| crystal | symmetry | case | theory | remark | result |
|---|---|---|---|---|---|
| SnCa4GeTe6 | C2/m | - | MACE-MPA-0 (machine-learned potential) | doubtful: the cell and its end members may not have kept one structure | energy relative to the composition-weighted average of Ca2SnTe3 and Ca2GeTe3 in their Immm forms -1.220 meV/atom |
| GeS2 | Fdd2 | Br substituting for S (site 1 of 3), 1 in 24 | r²SCAN+rVV10 | - | cell spin magnetic moment 1 Bohr magnetons; max. atomic spin moment m_s 0.220 Bohr magnetons |
| copper molybdenum selenide Cu2MoSe4 | - | substitutional W impurity at the Mo site in a sheet, sublattice concentration 1/4 | HSE06 | - | calculated largest gap near E_F 1.762 eV; calculated occupied-unoccupied gap 1.762 eV |
| Si2CSn | Fmm2 | (100) surface plane, slab thickness = 9.2 Å | HSE06 | doubtful: it includes the strain energy of another functional's geometry | specific surface energy 1.06 J/m^2 |
| Rh2SrSiGe | P4/nmm | (110) surface plane, slab thickness = 6.3 Å | optB86b-vdW | - | D(E) averaged from about 0.2 eV below to about 0.2 eV above E_F 0.627 states/eV per atom |
| hafnium rhodium antimonide Hf5RhSb2 | I4/mcm | (100) surface plane, slab thickness = 10.9 Å | MACE-MPA-0 (machine-learned potential) | - | specific surface energy 1.16 J/m^2 |
| LiInPb2O6 | R3 | Hg substituting for In, 1 in 4 | SCAN+rVV10 | doubtful: it includes the strain energy of another functional's geometry | substitution energy 5.20 eV |
| TlSbP2S6 | P21 | substitutional Cd impurity at the Tl site, sublattice concentration 1/4 | HSE06 | - | unit-cell parameter a 6.811 Å; lattice parameter b 8.119 Å; unit-cell edge length c 9.672 Å; mean distance between the dopant and its 12 nearest neighbours 3.338 Å; ΔV_atom/V_atom 0.887 % |
| Ti3Ta3GeSi2 | P-62m | - | r²SCAN | - | E_f -0.61 eV/atom |
| Bi2ScSbSe6 | Cm | two-dimensional crystal, 1 monolayer | HSE06+D3 | - | calculated bandgap energy 1.38 eV |
| protactinium phosphide PaP2 | P4/nmm | substitutional W impurity at the Pa site, sublattice concentration 1/8 | PBEsol | - | substitution energy 3.58 eV |
| wurtzite-stannite ZnCu2GeS4 | Pmn21 | - | PET-OMAD-S (machine-learned potential) | - | E_f -0.49 eV/atom |
| intermetallic CaNi5 | P6/mmm | neutral H interstitial defect, 36-atom host supercell, Ni-rich regime | PET-OMat-S (machine-learned potential) | - | defect formation energy -0.17 eV |
| CuCNS | P63mc | Rh substituting for Cu, 12.5% Rh | r²SCAN | doubtful: a missing or small moment may come from starting with too little spin, or none | unit-cell parameter a 3.757 Å; unit-cell edge length c 11.00 Å; d_avg (doped site to nearest atom) 2.050 Å; ΔV_atom/V_atom -0.870 % |
| intermetallic NbFe4Pd | F-43m | - | PBEsol | - | D(E) averaged from about 0.4 eV below to about 0.4 eV above E_F 0.995 states/eV per atom; spin polarization near E_F -10.25 %; max. atomic spin moment m_s 1.683 Bohr magnetons |
| scandium gallium germanide Sc4Ga3Ge | Pmm2 | neutral Sc antisite on the Ga site (site 1 of 3), 32 atoms/cell | SOGGA11 | - | D(E) averaged from about 0.4 eV below to about 0.4 eV above E_F 0.739 states/eV per atom |
| PbCaGeO4 | Fdd2 | - | BEEF-vdW | - | harmonic average of the effective mass of holes over crystal directions 1.608 m₀ |
| intermetallic Ti2TaAg3Al6 | I4mm | neutral Ti antisite on the Ta site, 48 atoms/cell | HISS | - | D(E) averaged from about 0.4 eV below to about 0.4 eV above E_F 0.407 states/eV per atom |
| intermetallic TaNb4 | I4/m | (001) surface plane, slab thickness = 8.2 Å | r²SCAN | - | vacuum work function 3.56 eV |
| PbSn5SeS5 | P1 | - | HSE06 | doubtful: it includes the strain energy of another functional's geometry | energy relative to the composition-weighted average of PbSn5Se6 and PbSn5S6 in their C2/m forms 2.517 meV/atom |
| Zn3SSe2 | P31m | substitutional Fe impurity at the Zn site (next to 4 Se), sublattice concentration 1/18 | HSE06 | doubtful | calculated largest gap near E_F 2.433 eV |
| intermetallic MnFeAl | P4/nmm | (100) surface plane, slab thickness = 5.6 Å | PBEsol | - | specific surface energy 2.72 J/m^2 |
| copper indium telluride CuInTe2 | Pmn21 | substitutional Mg impurity at the Cu site, sublattice concentration 1/8 | rev-vdW-DF2 | - | calculated occupied-unoccupied gap 0.000 eV |
| Zr3Ca3Te3S2O16 | P1 | well-separated dopants | vdW-DF3-opt1 | doubtful: it includes the strain energy of another functional's geometry | E_int of the pair (< 0 for attraction) -0.014 eV |